DFT results

Formula; Symmetry; Case; observed; Theory; Result
Zr8Al4C7S5; P3m1; -; -; DFT-r2SCAN; formation enthalpy -1.07 eV per atom
Sn2SeS; Cm; -; -; optB86b-vdW; total magnetic moment per atom 0.00 μB per atom
Zr8O7NS8; P-4m2; -; -; DFT-r2SCAN; formation enthalpy -2.58 eV per atom
HoBeGe; P63/mmc; -; -; DFT-r2SCAN; mean atomic volume 17.6 A^3/atom
KNa2Ba2H5Br2; I4/mmm; -; -; HSEsol; mean atomic volume 21.2 A^3/atom
B2 ScRh; Pm-3m; -; -; DFT-r2SCAN; "rigidity modulus 65 GPa; modulus of elasticity in tension 171 GPa"
Rb5Ga12Ge14As8; F-43m; -; -; r2SCAN+rVV10; "ρ_calc 5.04 g/cm3; energy above the convex hull of competing phases 62 meV/atom; atomisation energy per atom 3.35 eV per atom; density of states at the Fermi level 0.06 per eV per atom"
Ca4AgAsSe2; I4/mmm; -; -; r2SCAN+rVV10; "ρ_calc 3.90 g/cm3; energy above the convex hull of competing phases 138 meV/atom; atomisation energy per atom 4.07 eV per atom"
calcium ferrite-type MgAl2O4; Pnma; -; -; DFT-HSE06; computed band gap 7.19 eV
KLiNb2O4; P63/mmc; -; -; DFT-r2SCAN; mean atomic volume 11.0 A^3/atom
AlF3 (aluminium trifluoride); P-1; -; AlF3 (R-3c): band gap 11.0 eV (approximate value); DFT-r2SCAN; computed band gap 7.55 eV
SrRu2Sn2; I4/mmm; -; -; DFT-r2SCAN; mean atomic volume 22.9 A^3/atom
SrCdB8O14; Pm; -; -; DFT-HSE06; computed band gap 5.19 eV
(311) ErPt2 Laves phase surface; -; -; -; DFT-r2SCAN; E_vac − EF 3.97 eV
CsRbSc4Hf6N12; P2/m; -; -; DFT-r2SCAN; total magnetic moment per atom 0.00 μB per atom
Mg8Cd8Sn16P31N; P1; -; -; HSEsol; "computed band gap with SOC 1.43 eV; ρ_calc 4.26 g/cm3; energy above the convex hull of competing phases 42 meV/atom"
In5Zr5Nb4N6; P3m1; -; -; DFT-r2SCAN; "ρ_calc 7.79 g/cm3; energy above the convex hull of competing phases 199 meV/atom; atomisation energy per atom 5.73 eV per atom; density of states at the Fermi level 0.26 per eV per atom"
(10-12) MgZrAs2 surface; P63mc; -; -; DFT-r2SCAN; E_surf 1.00 J/m²
CaLaGe3; Fmmm; -; -; DFT-r2SCAN; "rigidity modulus 31 GPa; modulus of elasticity in tension 78 GPa"
Ca4GdCdTh3Br23; Pm; -; -; DFT-HSE06; computed band gap 2.80 eV
TmSb; Fm-3m; -; -; r2SCAN+rVV10; "rigidity modulus 45 GPa; modulus of elasticity in tension 111 GPa"
Ta5PtZn2; P-4m2; (211) surface; -; DFT-r2SCAN; E_surf 2.27 J/m²
Ca2Pb2Mg2WTeO12; P1; -; -; r2SCAN+rVV10; "rigidity modulus 73 GPa; modulus of elasticity in tension 187 GPa"
Al5O6(AsO4); Pmn21; -; -; DFT-r2SCAN; computed band gap 4.52 eV